Calculated properties

TlCdI2Cl in Amm2, orthorhombic
functional: r2SCAN
net spin moment: 0.00 μB per atom

Sr4MnO5 in Cmcm, orthorhombic
functional: r2SCAN
average volume per atom: 16.2 A^3/atom

RbTaBr6 in R-3, rhombohedral
functional: r2SCAN+rVV10
formation energy per atom: -1.32 eV/atom

CuMg3Ni2O6 in C2/m
functional: r2SCAN+U
highest magnetic moment on any atom: 1.69 μ_B
saturation magnetization: 0.00 T
min(E_non-FM) − EFM: -3 meV per magnetic atom

RbCu2F5 in Pmc21, orthorhombic
functional: r2SCAN
density ρ: 3.76 g/cc
energy relative to competing phases: 100 meV atom⁻¹
cohesive energy of the solid: 3.69 eV/atom

VMnP4 in Cm, monoclinic
functional: r2SCAN
density ρ: 4.82 g/cc
energy relative to competing phases: 89 meV atom⁻¹
cohesive energy of the solid: 4.05 eV/atom
N(EF): 0.07 per eV per atom

WMo2BC in Cmcm, ion: B, by: vacancy
functional: the learned potential PET-MAD (on structures that it relaxed and DFT didn't)
vacancy-mediated B migration barrier (MLIP): 3.79 eV
MLIP migration energy for three-dimensional vacancy-mediated B diffusion: 4.91 eV

AgAuSe in Cmcm, orthorhombic
functional: an optimally tuned hybrid (PBE-based, with a spin-orbit correction)
min. direct gap minus Eg (optimally tuned hybrid DFT): 0.08 eV

BaMgZnBi2 in P3m1
functional: r2SCAN
net spin moment: 0.00 μB per atom

CrVO3 in R-3, rhombohedral, transition: Néel
functional: r2SCAN+U fit to orders, mean field
mean-field T_N from exchange constants fitted to magnetic orderings: 216 K

ZrNi2ZnSb2 in P-4m2, tetragonal
functional: PBE
density ρ: 7.64 g/cc
energy relative to competing phases: -2 meV atom⁻¹
cohesive energy of the solid: 4.17 eV/atom
N(EF): 0.13 per eV per atom

TaRh2Zn in Fm-3m, cubic
functional: r2SCAN
formation energy per atom: -0.60 eV/atom

Ru2TaSb in I4/mmm, tetragonal
functional: r2SCAN
net spin moment: 0.00 μB per atom

Cr4Ge3F24 in R-3, rhombohedral
functional: r2SCAN+U+rVV10
density ρ: 4.12 g/cc
energy relative to competing phases: -2 meV atom⁻¹

RhPt3Zn4 in P4/mmm, tetragonal
functional: r2SCAN
compression modulus: 195 GPa

NaYF4 in P1
functional: PBE
theoretical lowest direct bandgap: 7.29 eV

PbMg6O8 in Cmmm
functional: r2SCAN
density ρ: 4.99 g/cc
energy relative to competing phases: 113 meV atom⁻¹
cohesive energy of the solid: 4.85 eV/atom

thallium cadmium trichloride in Pnma, orthorhombic
functional: r2SCAN
formation energy per atom: -1.33 eV/atom

TaWC2 in P63/mmc, hexagonal
functional: r2SCAN
average volume per atom: 10.9 A^3/atom

TbNi2Sb2 in I4/mmm, tetragonal
functional: r2SCAN
average volume per atom: 19.4 A^3/atom

lithium ozonide in I41md, tetragonal
functional: r2SCAN
remark: the magnetic order is undecided
net spin moment: 0.25 μB per atom

RbKTc2Cl6 in Fm-3m, cubic
functional: r2SCAN
formation energy per atom: -1.25 eV/atom

CrFeAs2 in P21/m, monoclinic, double counting: fixed, kelvin: 600
functional: PBEsol+DMFT at 600 K with a fixed double counting
share of the density of states projected onto magnetic ions at the poorer gap edge in dynamical mean-field theory (0 if there is no gap or a wide band sets it): 0.0 %

iron difluoride in Imma, orthorhombic
functional: r2SCAN+U
current spin polarization P (maximized over direction): 0.0 %
largest altermagnetic band splitting: 0.00 eV
average altermagnetic spin splitting: 0.000 eV